Q: What does r²SCAN+rVV10 give for SiH4 on clean TiN(100) (adsorbed without dissociation, 0.86/nm²)?
A: The d_min(H_ads-Ti_surf) is 1.95 Å, the d_min(Si_ads-N_surf) is 1.75 Å and the largest Δd(Si-H) on adsorption is 0.178 Å.

Q: What does r²SCAN+rVV10 give for AlHMe2 adsorbed on bare anatase TiO2(101) (coverage 0.86 per nm², intact)?
A: The d_min(H_ads-Ti_surf) is 1.88 Å, the d_min(Al_ads-O_surf) is 1.83 Å and the largest Δd(Al-H) on adsorption is 0.146 Å.

Q: What does RPBE give for H2 adsorbed on bare TiSi2(001), Strukturbericht type C54 (adsorbed without dissociation, 0.64/nm²) (remark: the thin slab distorts; the surface is metastable, as it has a lower form)?
A: The d_min(H_ads-Ti_surf) is 2.09 Å.